1. Zn2HfO4 (Imma): PET-MAD-S 1.6 (machine-learned potential) (remark: without LO-TO splitting) highest-frequency Γ mode without LO–TO splitting 682 1/cm
2. Au1 C1 N1 O1 (Cmcm): PBEsol+D3(BJ) (remark: without LO-TO splitting) highest-frequency Γ mode without LO–TO splitting 2152 1/cm
3. Al1 Cu1 Ni1 (Cmcm): r²SCAN (remark: without LO-TO splitting) highest-frequency Γ mode without LO–TO splitting 347 1/cm
4. ZnPd2Cu (Fm-3m), -0.8% biaxial strain in the (110) plane: HSE03 (remark: without LO-TO splitting) highest-frequency Γ mode without LO–TO splitting 216 1/cm
5. GaAl3P2Sb2 (Cm): GGA-PBEsol (remark: without LO-TO splitting) highest-frequency Γ mode without LO–TO splitting 423 1/cm
6. Hf2IrNi3 (R-3m): GGA-PBEsol (remark: without LO-TO splitting) highest-frequency Γ mode without LO–TO splitting 349 1/cm
7. Mo1 Pt2 Se4 Te2 (C2/m): r²SCAN+rVV10 (remark: without LO-TO splitting) highest-frequency Γ mode without LO–TO splitting 210 1/cm
8. Ta5W (P4/mmm): HSE (remark: without LO-TO splitting) highest-frequency Γ mode without LO–TO splitting 173 1/cm
9. CuAu-ordered Ga₀.₅Al₀.₅N, at 6 GPa: GGA-PBEsol (remark: without LO-TO splitting) highest-frequency Γ mode without LO–TO splitting 711 1/cm
10. Ba2SrNSb (P4/mmm), on the lattice of Ba2SrNBi: r²SCAN (remark: without LO-TO splitting) highest-frequency Γ mode without LO–TO splitting 138 1/cm
11. ordered Ga₀.₅Al₀.₅Sb (Pmn2₁): PET-OMat-S (machine-learned potential) (remark: without LO-TO splitting) highest-frequency Γ mode without LO–TO splitting 302 1/cm
12. Ag1 Pt1 Ti1 (I4mm), on the lattice of TiNiAg: PET-OMat-S (machine-learned potential) (remark: without LO-TO splitting) highest-frequency Γ mode without LO–TO splitting 267 1/cm